Calculated properties

BaTiAs₂O₈ (No. 12), neutral As vacancy defect (VAs), calculated in a cell of 36 atoms / PBEsol / cell spin magnetic moment 1 μB / highest spin moment of any atom 0.282 μB
Engel's salt (KMgH₉C₂O₁₀), neutral Li interstitial (Liᵢ), calculated in a cell of 46 atoms / GAM / cell spin magnetic moment 1 μB / highest spin moment of any atom 0.335 μB
CdZn3Se4 (P-4m2), Sb substituting for Se (next to 4 Zn), 1 in 16 / LDA (remark: doubtful: the k-mesh, or the interpolation on it, may be too coarse) / cell spin magnetic moment 0.211 μB / highest spin moment of any atom 0.090 μB
fergusonite GdNbO₄, P substitutional on O (PO) (3-fold site), substitution level 1/16 / PBEsol+U (remark: doubtful: the run may have ended in a false, metastable or unconverged electronic or spin state) / cell spin magnetic moment 29 μB
2H-SnS₂, Bi substitutional on Sn (BiSn), substitution level 1/9 / LDA (remark: doubtful) / cell spin magnetic moment 0.000 μB / highest spin moment of any atom 0.000 μB
PbCl2 (Fm-3m), neutral Cl interstitial, 24-atom cell / DSH / cell spin magnetic moment 1 μB / highest spin moment of any atom 0.473 μB
YH₂Cl (No. 191), Se substitutional on Cl (SeCl), 25% Se doping / PBEsol (remark: doubtful) / cell spin magnetic moment 0.440 μB / highest spin moment of any atom 0.214 μB
rhombohedral perovskite KNbO₃, Zn substitutional on Nb (ZnNb), substitution level 1/7 / PBEsol+U / cell spin magnetic moment 0.999 μB / highest spin moment of any atom 0.057 μB
VPtSe₄, P substitutional on Se (P(Se)) (site 3 of 4) in a sheet, 12.5% P doping / MS2 / cell spin magnetic moment 1 μB / highest spin moment of any atom 0.753 μB
Cd₅HgSe₆ (No. 8), Cu substitutional on Cd (CuCd) (site 4 of 5), substitution level 1/15 / HSE06 (remark: doubtful) / cell spin magnetic moment 1 μB / highest spin moment of any atom 0.417 μB
NaAcFeH₆ (No. 156), neutral H vacancy defect (VH) (site 2 of 2), calculated in a cell of 27 atoms / PBEsol / cell spin magnetic moment 1 μB / highest spin moment of any atom 0.420 μB
Cd₂HgS₂Te (No. 119), Sb substitutional on Te (SbTe), substitution level 1/5 / PBEsol (remark: doubtful) / cell spin magnetic moment 0.249 μB / highest spin moment of any atom 0.054 μB